Calculated properties

- La₄GeAsS₂ in P2/m, #10, neutral As vacancy defect (VAs), 32-atom cell, μi = μi(pure element): r2SCAN+SOC (remark: doubtful: it includes the strain energy of another functional's geometry) formation energy 4.31 eV
- Mg₅Sc₃ in I4/mmm, #139, neutral Mg vacancy defect (VMg) (next to 8 Mg), in the magnesium-rich limit, using a cell of 32 atoms: PET-OMAD-S (machine-learned potential) formation energy 1.21 eV
- AuCoO₂ in R3̄m, #166, neutral Au-on-Co antisite defect (AuCo), 28-atom cell, μi = μi(pure element): DFT (PBEsol) formation energy 5.04 eV
- Ta4Nb in I4/m, neutral Ta vacancy, 25-atom cell, Nb-rich: r2SCAN+SOC (remark: doubtful: it includes the strain energy of another functional's geometry) formation energy 3.22 eV
- Zr3IrN in Cmcm, neutral Zr vacancy (15-fold site), 30-atom cell, from the pure elements: DFT (PBEsol) formation energy 4.20 eV
- Li₂CuAs in P3̄m1, #164, neutral Li vacancy defect (VLi) (site 2 of 2), 32-atom cell, μi = μi(pure element): DFT (r2SCAN) formation energy 0.81 eV
- Mg₂CdSn₃O₆ in Cm, #8, neutral Cd vacancy defect (VCd), 48-atom cell, μi = μi(pure element): MS0 (remark: doubtful: it includes the strain energy of another functional's geometry) formation energy 4.12 eV
- Zr₃PbO₈ in I4̄2m, #121, neutral Pb self-interstitial (Pbᵢ), 24-atom cell, μi = μi(pure element): hybrid DFT (HSE06) formation energy 6.42 eV
- Ba₂GaSnAs in P1̄, #2, neutral Sn-on-As antisite defect (SnAs), 30-atom cell, μi = μi(pure element): DFT (PBEsol) formation energy 1.87 eV
- Hf₃SnN₂ in P6₃/mmc, #194, neutral Sn vacancy defect (VSn), 36-atom cell, μi = μi(pure element): r2SCAN+SOC (remark: doubtful: it includes the strain energy of another functional's geometry) formation energy 1.90 eV
- CaTiO3 in Imma, neutral O vacancy (3-fold site), 40-atom cell, from the pure elements: DFT (r2SCAN) formation energy 5.85 eV
- Ti₆Ge₂Si in P31m, #157, neutral Ti-on-Ge antisite defect (TiGe), 54-atom cell, μi = μi(pure element): r2SCAN+SOC (remark: doubtful: it includes the strain energy of another functional's geometry) formation energy 3.31 eV
- Ga₅Al₂As₃Sb₄ in Imm2, #44, neutral As-on-Sb antisite defect (AsSb) (next to 1 Al and 3 Ga), 28-atom cell, μi = μi(pure element): SevenNet-l3i5 (machine-learned potential) formation energy -0.42 eV
- CsTlBr2 in R-3m, neutral Cs vacancy, 28-atom cell, from the pure elements: hybrid DFT (HSE06) (remark: doubtful: it includes the strain energy of another functional's geometry) formation energy 4.61 eV
- Si₇C₃Ge₄ in Cm, #8, neutral Ge-on-Si antisite defect (GeSi) (site 3 of 7), 42-atom cell, μi = μi(pure element): r2SCAN+SOC (remark: doubtful: it includes the strain energy of another functional's geometry) formation energy 0.36 eV
- InGa₅P₆ in P4̄m2, #115, neutral In-on-P antisite defect (InP) (site 1 of 3), 24-atom cell, μi = μi(pure element): DFT (r2SCAN) formation energy 3.13 eV
- InGa₅P₃Sb₃ in P1, #1, neutral Sb vacancy defect (VSb) (site 3 of 3), 24-atom cell, μi = μi(pure element): DFT (r2SCAN) formation energy 2.72 eV
- SrRu₂P₂ in I4/mmm, #139, neutral Ru-on-P antisite defect (RuP), 25-atom cell, μi = μi(pure element): PET-OMat-S (machine-learned potential) formation energy 3.39 eV
- Ag₅PS₄Cl₂ in Cm, #8, neutral Ag self-interstitial (Agᵢ), 36-atom cell, μi = μi(pure element): MACE-MPA-0 (machine-learned potential) formation energy 0.46 eV
- Pb₇S₂Se₅ in C2/m, #12, neutral Pb vacancy defect (VPb) (site 1 of 4), 42-atom cell, μi = μi(pure element): hybrid DFT (HSE06) (remark: doubtful: it includes the strain energy of another functional's geometry) formation energy 2.55 eV
- Zr₅Pb₃P in P6₃/mcm, #193, neutral Pb vacancy defect (VPb), 36-atom cell, μi = μi(pure element): DFT (PBEsol) formation energy 3.30 eV
- BaRhPt₂Ga₄ in R3̄m, #166, neutral Rh vacancy defect (VRh), 32-atom cell, μi = μi(pure element): PET-OMAD-S (machine-learned potential) formation energy 0.74 eV
- La3InO3 in C2/m, neutral In vacancy, 28-atom cell, from the pure elements: DFT (PBEsol) (remark: doubtful: it relaxed to a cell whose proportions differ from the given one's by over 8%) formation energy 1.75 eV
- Pd₉GaSn₂ in I4mm, #107, neutral Sn vacancy defect (VSn) (site 2 of 2), 24-atom cell, μi = μi(pure element): N12 (remark: doubtful: it includes the strain energy of another functional's geometry) formation energy 3.84 eV
- NbSi3C4 in Pm, neutral F interstitial, 32-atom cell, from the pure elements: DFT (r2SCAN) formation energy -0.27 eV
- WMo5Al2 in P-4m2, neutral Mo-on-Al antisite, 32-atom cell, from the pure elements: MS0 (remark: doubtful: it includes the strain energy of another functional's geometry) formation energy 1.80 eV
- Pb₄Cd₃SnSe₈ in Pm, #6, neutral Cd vacancy defect (VCd) (site 1 of 3), 32-atom cell, μi = μi(pure element): DFT (LDA) (remark: doubtful: it includes the strain energy of another functional's geometry) formation energy 1.16 eV
- ScNi5Ga7 in C2, neutral Sc-on-Ga antisite (next to 5 Ga, 5 Ni and 2 Sc), 26-atom cell, from the pure elements: hybrid DFT (HSE06) (remark: doubtful: it includes the strain energy of another functional's geometry) formation energy 0.32 eV
- Sc₃Pd₁₂Sn in P4/mmm, #123, neutral Pd vacancy defect (VPd) (site 2 of 5), 32-atom cell, μi = μi(pure element): DFT (r2SCAN) formation energy 1.11 eV
- Nb2AuC in R-3m, neutral Nb vacancy, 28-atom cell, from the pure elements: WC (remark: doubtful: it includes the strain energy of another functional's geometry) formation energy 4.12 eV
- Ni₂Se₃ in R3̄c, #167, neutral Se self-interstitial (Seᵢ), in the nickel-rich limit, using a cell of 30 atoms: vdW-DF-cx (remark: doubtful: it includes the strain energy of another functional's geometry) formation energy 2.72 eV
- Ir₃Zn in P6̄m2, #187, neutral Ir vacancy defect (VIr) (next to 9 Ir and 3 Zn), in the iridium-rich limit, using a cell of 36 atoms: DFT (PBEsol) formation energy 1.78 eV